interstitial Mg in amorphous Si2N2O, defect charge +1, energetically preferred site of each cell, arithmetic mean over cells by DFT-r2SCAN (remark: this method missed its lab check; a learned potential made the glass; the guest binds to a flaw of the glass in some cells; charge or spin leaves the guest in some cells) => d_min(Mg–X), X = any neighbouring atom 1.91 Å
GaN (P63mc, hexagonal), Mg_Ga at the perfect basal screw dislocation, Burgers vector 1/3⟨11-20⟩, line along ⟨11-20⟩, core structure: shuffle set, in the middle of a six-membered ring, one defect per 12.7 Å of line by DFT-r2SCAN => nearest-neighbor distance of Mg at the dislocation core, charge state -1 2.08 Å, Löwdin Q(Mg), core site, charge state -1 1.65 e, distance r from the core center, most stable site, charge state -1 1.3 Å, excess Voronoi volume, in the undecorated dislocation core, of the lowest-energy site for defect charge -1 2.1 %
GaAs (F-43m, cubic), Ga-site Mg impurity at the Lomer edge dislocation with As core, Burgers vector 1/2⟨110⟩, line along ⟨110⟩, glide plane (001), core structure: 5/7 ring, one defect per 16.0 Å of line by DFT-r2SCAN (remark: the crystal between the cell's cores is strongly sheared) => shortest interatomic distance from Mg in the bulk crystal (charge state -1) 2.54 Å, Löwdin charge of Mg in the bulk, charge state -1 1.43 e
Pd (Fm-3m, cubic), substitutional Mg on the Pd site at the 1/2⟨110⟩ edge dislocation, 1/2⟨110⟩(111) slip system, dislocation line along ⟨112⟩, one defect every 9.5 Å along the dislocation by DFT-PBEsol => nearest-neighbor distance of Mg at the dislocation core 2.64 Å, Löwdin atomic charge of Mg at the dislocation core 1.14 e, distance of the lowest-energy site from the dislocation core centre 2.4 Å, excess Voronoi volume of its most stable site in the clean dislocation core 5.4 %